Calculated properties

In8PoS7Se4 (space group Cm) (two solute atoms near each other) was studied in PBEsol, where its defect–defect interaction energy (negative if attractive) equals 0.366 eV.

Within vdW-DF, intermetallic YMgZn11 (space group P1) (dopants far apart) (remark: doubtful: it includes the strain energy of another functional's geometry) is found to have a defect–defect interaction energy (negative if attractive) of -0.017 eV.

AsGa6In2Se7 (space group P1) (dopants far apart) was studied in r²SCAN+D3(BJ), where its defect–defect interaction energy (negative if attractive) equals -0.209 eV.

Ir6Cu6Al11Ga (space group P1) (middle pair) was studied in HSE06 (remark: doubtful: it includes the strain energy of another functional's geometry), where its defect–defect interaction energy (negative if attractive) equals -0.142 eV.

Br2Cl9Ru4Se (space group P1) (middle dopant pair) was studied in r²SCAN+D3(BJ) (remark: doubtful: the reference from which the result counts may be unsound), where its defect–defect interaction energy (negative if attractive) equals -0.064 eV.

intermetallic Ru2Al11Pb (space group Imm2) (two solute atoms near each other) was studied in HSE06 (remark: doubtful: it includes the strain energy of another functional's geometry), where its defect–defect interaction energy (negative if attractive) equals 0.265 eV.

Within HSE06, ordered Hf1.5Zr6.5WP9 (space group C2) (two solute atoms near each other) (remark: doubtful: it includes the strain energy of another functional's geometry) is found to have a defect–defect interaction energy (negative if attractive) of -0.150 eV.

the tantalum bismuth sulfide Ta4BiS7 (space group C2/m) (two solute atoms near each other) was studied in r2SCAN (remark: doubtful: it includes the strain energy of another functional's geometry), where its defect–defect interaction energy (negative if attractive) equals -0.089 eV.

Within r2SCAN, Ag4In2B2PSe7 (space group P1) (far pair) is found to have a defect–defect interaction energy (negative if attractive) of -0.061 eV.

Within HSE06, Cu4Hg2Sn2Te7I (space group P1) (middle pair) (remark: doubtful: it includes the strain energy of another functional's geometry) is found to have a defect–defect interaction energy (negative if attractive) of -0.323 eV.

Ba4NO5Sr2 (space group C2) (two solute atoms near each other) was studied in r2SCAN (remark: doubtful: it includes the strain energy of another functional's geometry), where its defect–defect interaction energy (negative if attractive) equals 0.175 eV.

Within PBEsol, the sodium scandium carbide NaSc7C6 (space group P1) (middle dopant pair) (remark: doubtful) is found to have a defect–defect interaction energy (negative if attractive) of 0.234 eV.